{"formula": "Cs₈AgAuBr₆", "sg": "Immm, no. 71", "xc": "MS-B86bl", "remark": "doubtful", "effective mass of electrons [m_0]": 0.67}
{"formula": "W₂MoGe₂Si₄", "sg": "I4mm, no. 107", "case": "neutral tungsten antisite on the germanium site (WGe) (next to 4 Mo, 5 Si and 1 W), 36-atom host supercell, chemical potentials taken from the elemental phases", "xc": "r2SCAN", "energy of formation [eV]": 2.93}
{"formula": "MnAl", "sg": "P4/mmm", "xc": "PET-OMat-S (machine-learned potential)", "cell volume per atom [A^3/atom]": 13.3}
{"formula": "Ta₂WV₃C₆", "sg": "C2/m, no. 12", "case": "neutral tantalum-site vacancy (v_{Ta}), 24-site supercell", "xc": "r2SCAN+SOC", "average DOS within approximately ±0.4 eV of the Fermi level [states/eV per atom]": 0.392}
{"formula": "Ti₂VC₂(0 0 1) surface", "sg": "C2/m, no. 12", "case": "t_film = 22.1 Å", "xc": "HSE06", "vacuum work function [eV]": 2.58}
{"formula": "BaAgCrTe₃", "sg": "P2₁/m, no. 11", "xc": "r2SCAN", "remark": "doubtful: the gap is so narrow that the bands may be inverted", "effective mass of electrons [m_0]": 1.50}
{"formula": "TiC₂O₆", "sg": "P2₁/c, no. 14", "xc": "HSE06", "remark": "doubtful: two programs disagree under PBEsol", "c-axis lattice parameter [angstrom]": 6.908}
{"formula": "Cd₃SbBr₃", "sg": "Pm3̄m, no. 221", "xc": "LDA", "average DOS within approximately ±0.4 eV of the Fermi level [states/eV per atom]": 0.214}
{"formula": "Ca₂RuRhO₆", "sg": "C2/m, no. 12", "xc": "PBEsol", "cell volume per atom [A^3/atom]": 10.9}
{"formula": "Mg₂Cd₂SeTe₃", "sg": "Pmm2, no. 25", "case": "neutral cadmium-site vacancy (VCd) (next to 2 Se and 2 Te), 32-site supercell", "xc": "BLYP+D3(BJ)", "total spin moment m_s of the cell [μB]": 0.000, "maximum local spin moment [μB]": 0.000}
{"formula": "Zr2WTi2C5", "sg": "R3m", "xc": "HISS", "average DOS within approximately ±0.4 eV of the Fermi level [states/eV per atom]": 0.162}
{"formula": "BaPd₂InAl(1 0 0) surface", "sg": "P4/nmm, no. 129", "case": "t_film = 9.1 Å", "xc": "mBEEF", "remark": "doubtful: it includes the strain energy of another functional's geometry", "E_surf [J/m^2]": 0.74}
{"formula": "Mg₂Cd₃SSe₄(112̄0) surface", "sg": "R3m, no. 160", "case": "t_film = 8.4 Å", "xc": "LAK", "EA [eV]": 3.75}
{"formula": "Hg2Zn2OF6", "sg": "Fd-3m", "case": "neutral O interstitial, 44-atom cell", "xc": "PBEsol+D3", "remark": "doubtful", "calculated maximum bandgap in the neighbourhood of the Fermi energy [eV]": 0.621}
{"formula": "Ta₂WPt", "sg": "Ama2, no. 40", "xc": "r2SCAN", "ΔE_f [eV per atom]": -0.30}
{"formula": "monoclinic AlNbO₄", "sg": "C2/m, no. 12", "case": "hafnium replacing aluminum (HfAl), substitution level 1/6", "xc": "Hartree-Fock", "remark": "doubtful", "calculated maximum bandgap in the neighbourhood of the Fermi energy [eV]": 9.645}